Relaxed structures from a DFT study of Ru(PF3)3 adsorbed on Al/Ru-terminated RuAl(110)

They can include metastable forms and reference structures, such as a clean host or a free molecule. Learned potentials proposed many of the starting structures, and made any amorphous part.

A slab (Al56F9P3Ru57), relaxed in rev-vdW-DF2 with the first 56 atoms held:
125
Lattice="14.6617 0 0 -4.8872 12.0953 0 0 0 25" pbc="T T F"
Al 3.665 0 6
Al 10.996 0 6
Ru 1.222 0.864 6
Ru 8.553 0.864 6
Al 6.109 1.728 6
Al 13.44 1.728 6
Ru 3.665 2.592 6
Ru 10.996 2.592 6
Al 1.222 3.456 6
Al 8.553 3.456 6
Ru -1.222 4.32 6
Ru 6.109 4.32 6
Al 3.665 5.184 6
Al 10.996 5.184 6
Ru 1.222 6.048 6
Ru 8.553 6.048 6
Al -1.222 6.912 6
Al 6.109 6.912 6
Ru 3.665 7.776 6
Ru 10.996 7.776 6
Al 1.222 8.639 6
Al 8.553 8.639 6
Ru -1.222 9.503 6
Ru 6.109 9.503 6
Al -3.665 10.367 6
Al 3.665 10.367 6
Ru 1.222 11.231 6
Ru 8.553 11.231 6
Al 0 0 8.116
Al 7.331 0 8.116
Ru 4.887 0.864 8.116
Ru 12.218 0.864 8.116
Al 2.444 1.728 8.116
Al 9.774 1.728 8.116
Ru 0 2.592 8.116
Ru 7.331 2.592 8.116
Al 4.887 3.456 8.116
Al 12.218 3.456 8.116
Ru 2.444 4.32 8.116
Ru 9.774 4.32 8.116
Al 0 5.184 8.116
Al 7.331 5.184 8.116
Ru -2.444 6.048 8.116
Ru 4.887 6.048 8.116
Al 2.444 6.912 8.116
Al 9.774 6.912 8.116
Ru 0 7.776 8.116
Ru 7.331 7.776 8.116
Al -2.444 8.639 8.116
Al 4.887 8.639 8.116
Ru 2.444 9.503 8.116
Ru 9.774 9.503 8.116
Al 0 10.367 8.116
Al 7.331 10.367 8.116
Ru -2.444 11.231 8.116
Ru 4.887 11.231 8.116
Al 11.007 0.001 10.193
Ru 1.224 0.869 10.21
Ru 8.557 0.856 10.209
Al 6.119 1.731 10.214
Al 13.441 1.728 10.203
Ru 3.659 2.582 10.206
Ru 10.998 2.587 10.199
Al 1.218 3.457 10.207
Al 8.562 3.455 10.234
Ru -1.22 4.322 10.207
Ru 6.099 4.316 10.2
Al 3.656 5.174 10.204
Al 10.987 5.175 10.233
Ru 1.218 6.05 10.207
Ru 8.552 6.046 10.244
Al -1.228 6.909 10.214
Al 6.121 6.92 10.242
Ru 3.671 7.763 10.214
Ru 11.002 7.784 10.198
Al 1.23 8.641 10.214
Al 8.54 8.631 10.246
Ru -1.213 9.504 10.206
Ru 6.106 9.507 10.228
Al -3.654 10.373 10.203
Al 3.658 10.357 10.204
Ru 1.218 11.233 10.211
Ru 8.567 11.232 10.204
Al -1.224 12.092 10.2
Al 0.008 0.044 12.342
Al 7.305 0.003 12.338
Ru 4.863 0.865 12.291
Ru 12.214 0.851 12.291
Al 2.421 1.742 12.346
Al 9.788 1.777 12.316
Ru -0.028 2.613 12.299
Ru 7.337 2.578 12.312
Al 4.874 3.444 12.31
Al 12.17 3.454 12.301
Ru 2.424 4.319 12.3
Al -0.011 5.195 12.338
Al 7.225 5.183 12.293
Ru -2.439 6.048 12.309
Ru 4.803 6.046 12.294
Al 2.405 6.928 12.345
Al 9.815 7.023 12.294
Ru -0.011 7.781 12.304
Al -2.437 8.648 12.328
Al 4.902 8.647 12.33
Ru 2.46 9.509 12.309
Ru 9.809 9.586 12.298
Al 0.01 10.361 12.344
Al 7.336 10.369 12.301
Ru -2.43 11.244 12.302
Ru 4.872 11.279 12.276
Ru 9.728 4.361 12.423
Ru 7.342 7.784 12.555
Ru 8.669 5.765 14.315
P 7.201 8.31 14.655
F 7.044 9.837 15.131
F 5.563 4.954 15.254
F 11.8 5.141 15.288
P 10.262 4.762 15.449
F 10.437 3.19 15.548
P 7.124 4.8 15.518
F 7.141 3.213 15.561
F 6.056 7.761 15.613
F 8.43 8.015 15.668
F 10.199 5.032 17.012
F 7.079 5.045 17.078

A slab (Al56F9P3Ru57), relaxed in rev-vdW-DF2 with the first 56 atoms held:
125
Lattice="14.6617 0 0 -4.8872 12.0953 0 0 0 25" pbc="T T F"
Al 3.665 0 6
Al 10.996 0 6
Ru 1.222 0.864 6
Ru 8.553 0.864 6
Al 6.109 1.728 6
Al 13.44 1.728 6
Ru 3.665 2.592 6
Ru 10.996 2.592 6
Al 1.222 3.456 6
Al 8.553 3.456 6
Ru -1.222 4.32 6
Ru 6.109 4.32 6
Al 3.665 5.184 6
Al 10.996 5.184 6
Ru 1.222 6.048 6
Ru 8.553 6.048 6
Al -1.222 6.912 6
Al 6.109 6.912 6
Ru 3.665 7.776 6
Ru 10.996 7.776 6
Al 1.222 8.639 6
Al 8.553 8.639 6
Ru -1.222 9.503 6
Ru 6.109 9.503 6
Al -3.665 10.367 6
Al 3.665 10.367 6
Ru 1.222 11.231 6
Ru 8.553 11.231 6
Al 0 0 8.116
Al 7.331 0 8.116
Ru 4.887 0.864 8.116
Ru 12.218 0.864 8.116
Al 2.444 1.728 8.116
Al 9.774 1.728 8.116
Ru 0 2.592 8.116
Ru 7.331 2.592 8.116
Al 4.887 3.456 8.116
Al 12.218 3.456 8.116
Ru 2.444 4.32 8.116
Ru 9.774 4.32 8.116
Al 0 5.184 8.116
Al 7.331 5.184 8.116
Ru -2.444 6.048 8.116
Ru 4.887 6.048 8.116
Al 2.444 6.912 8.116
Al 9.774 6.912 8.116
Ru 0 7.776 8.116
Ru 7.331 7.776 8.116
Al -2.444 8.639 8.116
Al 4.887 8.639 8.116
Ru 2.444 9.503 8.116
Ru 9.774 9.503 8.116
Al 0 10.367 8.116
Al 7.331 10.367 8.116
Ru -2.444 11.231 8.116
Ru 4.887 11.231 8.116
Al 3.669 0.003 10.205
Ru 1.228 0.864 10.211
Ru 8.55 0.863 10.21
Al 6.112 1.729 10.213
Al 13.447 1.727 10.207
Ru 3.662 2.592 10.207
Ru 11.002 2.583 10.203
Al 1.219 3.455 10.207
Al 8.572 3.461 10.241
Ru -1.221 4.322 10.207
Ru 6.106 4.317 10.2
Al 3.666 5.186 10.209
Al 10.987 5.17 10.23
Ru 1.221 6.048 10.207
Ru 8.553 6.05 10.22
Al -1.225 6.91 10.213
Al 6.113 6.925 10.233
Ru 3.664 7.773 10.213
Ru 10.999 7.78 10.204
Al 1.222 8.639 10.21
Al 8.538 8.64 10.238
Ru -1.22 9.507 10.21
Ru 6.102 9.509 10.202
Al -3.668 10.366 10.213
Al 3.662 10.368 10.207
Ru 1.22 11.23 10.211
Ru 8.559 11.231 10.211
Al 6.108 12.093 10.199
Al 0.012 0.024 12.339
Ru 12.219 0.842 12.292
Ru 4.883 0.866 12.302
Al 2.441 1.733 12.341
Al 9.788 1.763 12.319
Ru -0.005 2.603 12.305
Ru 7.337 2.57 12.311
Al 12.203 3.431 12.31
Al 4.885 3.456 12.317
Ru 2.44 4.318 12.3
Al 0.005 5.19 12.333
Al 7.267 5.16 12.28
Ru -2.426 6.025 12.303
Ru 4.847 6.069 12.31
Al 2.423 6.918 12.337
Al 9.81 6.963 12.29
Ru -0.007 7.783 12.303
Al -2.448 8.635 12.327
Al 4.905 8.66 12.322
Ru 2.452 9.504 12.303
Ru 9.767 9.55 12.318
Al 7.308 10.346 12.308
Al 0.009 10.365 12.343
Ru -2.428 11.235 12.296
Ru 4.882 11.259 12.299
Al 2.434 12.093 12.338
Ru 9.778 4.358 12.425
Ru 7.336 7.757 12.382
Ru 8.554 5.907 14.345
F 9.61 9.026 14.968
F 5.384 5.784 15.306
P 8.553 7.868 15.338
F 10.356 3.247 15.442
F 11.637 5.273 15.384
F 7.271 8.807 15.446
P 10.111 4.821 15.472
F 6.48 3.686 15.57
P 6.856 5.227 15.551
F 8.882 7.876 16.888
F 10 4.925 17.051
F 6.872 5.441 17.115

A slab (Al56F9P3Ru57), relaxed in rev-vdW-DF2 with the first 56 atoms held:
125
Lattice="14.6617 0 0 -4.8872 12.0953 0 0 0 25" pbc="T T F"
Al 3.665 0 6
Al 10.996 0 6
Ru 1.222 0.864 6
Ru 8.553 0.864 6
Al 6.109 1.728 6
Al 13.44 1.728 6
Ru 3.665 2.592 6
Ru 10.996 2.592 6
Al 1.222 3.456 6
Al 8.553 3.456 6
Ru -1.222 4.32 6
Ru 6.109 4.32 6
Al 3.665 5.184 6
Al 10.996 5.184 6
Ru 1.222 6.048 6
Ru 8.553 6.048 6
Al -1.222 6.912 6
Al 6.109 6.912 6
Ru 3.665 7.776 6
Ru 10.996 7.776 6
Al 1.222 8.639 6
Al 8.553 8.639 6
Ru -1.222 9.503 6
Ru 6.109 9.503 6
Al -3.665 10.367 6
Al 3.665 10.367 6
Ru 1.222 11.231 6
Ru 8.553 11.231 6
Al 0 0 8.116
Al 7.331 0 8.116
Ru 4.887 0.864 8.116
Ru 12.218 0.864 8.116
Al 2.444 1.728 8.116
Al 9.774 1.728 8.116
Ru 0 2.592 8.116
Ru 7.331 2.592 8.116
Al 4.887 3.456 8.116
Al 12.218 3.456 8.116
Ru 2.444 4.32 8.116
Ru 9.774 4.32 8.116
Al 0 5.184 8.116
Al 7.331 5.184 8.116
Ru -2.444 6.048 8.116
Ru 4.887 6.048 8.116
Al 2.444 6.912 8.116
Al 9.774 6.912 8.116
Ru 0 7.776 8.116
Ru 7.331 7.776 8.116
Al -2.444 8.639 8.116
Al 4.887 8.639 8.116
Ru 2.444 9.503 8.116
Ru 9.774 9.503 8.116
Al 0 10.367 8.116
Al 7.331 10.367 8.116
Ru -2.444 11.231 8.116
Ru 4.887 11.231 8.116
Al 3.685 0.023 10.165
Ru 1.222 0.852 10.232
Ru 8.552 0.865 10.21
Al 6.107 1.727 10.209
Al 13.444 1.732 10.195
Ru 3.663 2.603 10.211
Ru 10.995 2.587 10.209
Al 1.213 3.452 10.209
Al 8.551 3.455 10.206
Ru -1.228 4.327 10.211
Ru 6.104 4.315 10.21
Al 3.662 5.188 10.201
Al 10.99 5.183 10.216
Ru 8.542 6.047 10.202
Ru 1.219 6.051 10.214
Al -1.226 6.918 10.21
Al 6.101 6.905 10.208
Ru 3.661 7.777 10.206
Ru 10.993 7.785 10.234
Al 1.22 8.643 10.211
Al 8.556 8.64 10.227
Ru -1.227 9.52 10.231
Ru 6.108 9.495 10.204
Al -3.673 10.364 10.249
Al 3.67 10.369 10.199
Ru 1.233 11.234 10.201
Ru 8.565 11.227 10.243
Al 6.108 12.089 10.205
Al 7.311 0.013 12.345
Ru 4.859 0.844 12.294
Ru 12.225 0.884 12.289
Al 9.769 1.711 12.344
Al 2.418 1.764 12.335
Ru -0.03 2.566 12.306
Ru 7.328 2.59 12.3
Al 4.891 3.435 12.35
Al 12.198 3.458 12.337
Ru 2.455 4.327 12.297
Ru 9.758 4.301 12.305
Al 0.022 5.143 12.344
Al 7.326 5.171 12.337
Ru -2.409 6.019 12.31
Ru 4.882 6.025 12.3
Al 2.468 6.918 12.346
Al 9.777 6.871 12.301
Ru 0.029 7.73 12.303
Ru 7.311 7.739 12.295
Al -2.42 8.614 12.31
Al 4.894 8.622 12.329
Ru 2.473 9.512 12.297
Al 0.055 10.338 12.305
Al 7.293 10.397 12.302
Ru 4.867 11.224 12.297
Ru -2.372 11.293 12.31
Al -4.864 12.062 12.383
Ru 9.691 9.454 12.558
Ru -2.975 9.984 14.388
P 9.02 9.241 14.64
F 7.437 9.282 14.971
F -2.675 6.75 15.075
F 3.194 0.732 15.501
F 9.262 7.907 15.482
F -0.688 7.972 15.517
P -2.254 8.241 15.485
F -0.029 11.115 15.455
P -1.607 11.244 15.554
F 9.368 10.282 15.822
F -2.511 8.074 17.036
F -1.699 11.118 17.131

A slab (Al56F9P3Ru57), relaxed in rev-vdW-DF2 with the first 56 atoms held:
125
Lattice="14.6617 0 0 -4.8872 12.0953 0 0 0 25" pbc="T T F"
Al 3.665 0 6
Al 10.996 0 6
Ru 1.222 0.864 6
Ru 8.553 0.864 6
Al 6.109 1.728 6
Al 13.44 1.728 6
Ru 3.665 2.592 6
Ru 10.996 2.592 6
Al 1.222 3.456 6
Al 8.553 3.456 6
Ru -1.222 4.32 6
Ru 6.109 4.32 6
Al 3.665 5.184 6
Al 10.996 5.184 6
Ru 1.222 6.048 6
Ru 8.553 6.048 6
Al -1.222 6.912 6
Al 6.109 6.912 6
Ru 3.665 7.776 6
Ru 10.996 7.776 6
Al 1.222 8.639 6
Al 8.553 8.639 6
Ru -1.222 9.503 6
Ru 6.109 9.503 6
Al -3.665 10.367 6
Al 3.665 10.367 6
Ru 1.222 11.231 6
Ru 8.553 11.231 6
Al 0 0 8.116
Al 7.331 0 8.116
Ru 4.887 0.864 8.116
Ru 12.218 0.864 8.116
Al 2.444 1.728 8.116
Al 9.774 1.728 8.116
Ru 0 2.592 8.116
Ru 7.331 2.592 8.116
Al 4.887 3.456 8.116
Al 12.218 3.456 8.116
Ru 2.444 4.32 8.116
Ru 9.774 4.32 8.116
Al 0 5.184 8.116
Al 7.331 5.184 8.116
Ru -2.444 6.048 8.116
Ru 4.887 6.048 8.116
Al 2.444 6.912 8.116
Al 9.774 6.912 8.116
Ru 0 7.776 8.116
Ru 7.331 7.776 8.116
Al -2.444 8.639 8.116
Al 4.887 8.639 8.116
Ru 2.444 9.503 8.116
Ru 9.774 9.503 8.116
Al 0 10.367 8.116
Al 7.331 10.367 8.116
Ru -2.444 11.231 8.116
Ru 4.887 11.231 8.116
Al 3.666 0.001 10.2
Al 10.995 -0.001 10.205
Ru 1.217 0.863 10.209
Ru 8.556 0.865 10.211
Al 6.114 1.728 10.206
Al 13.442 1.728 10.214
Ru 3.673 2.586 10.201
Ru 10.994 2.59 10.21
Al 1.237 3.457 10.237
Al 8.551 3.455 10.21
Ru -1.227 4.315 10.203
Ru 6.11 4.322 10.211
Al 3.657 5.169 10.235
Al 11 5.186 10.214
Ru 1.222 6.047 10.222
Ru 8.553 6.046 10.207
Al -1.215 6.924 10.235
Al 6.107 6.91 10.209
Ru 3.668 7.778 10.201
Ru 10.995 7.772 10.208
Al 1.204 8.636 10.237
Al 8.554 8.639 10.209
Ru -1.226 9.511 10.201
Ru 6.112 9.505 10.207
Al -3.671 10.367 10.206
Al 3.664 10.367 10.211
Ru 1.226 11.233 10.211
Ru 8.548 11.23 10.211
Al 7.343 0.009 12.339
Ru 4.895 0.839 12.297
Ru 12.204 0.862 12.299
Al 2.468 1.748 12.303
Al 9.766 1.731 12.342
Ru 0.011 2.552 12.315
Ru 7.32 2.595 12.305
Al 4.865 3.439 12.321
Al 12.224 3.458 12.329
Ru 9.777 4.313 12.302
Al -0.051 5.139 12.283
Al 7.345 5.181 12.336
Ru 4.919 6.028 12.309
Ru 12.189 6.073 12.313
Al 2.499 6.948 12.287
Al 9.76 6.911 12.333
Ru 7.328 7.777 12.302
Al 4.888 8.64 12.318
Al -2.428 8.665 12.305
Ru 2.438 9.534 12.309
Ru 9.78 9.497 12.303
Al -0.015 10.337 12.319
Al 7.334 10.362 12.341
Ru 4.895 11.232 12.301
Ru -2.446 11.254 12.294
Al 9.762 12.078 12.337
Ru 2.432 4.34 12.4
Ru 0.004 7.748 12.407
Ru 1.258 6.102 14.342
F 0.416 2.971 15.083
F -1.95 6.397 15.137
F 2.776 3.274 15.402
P 1.454 4.165 15.364
P -0.474 6.976 15.38
F -0.865 8.521 15.402
F 4.293 6.716 15.472
F 2.938 8.674 15.511
P 2.753 7.097 15.589
F 1.239 4.178 16.935
F -0.502 6.797 16.956
F 2.653 6.995 17.161
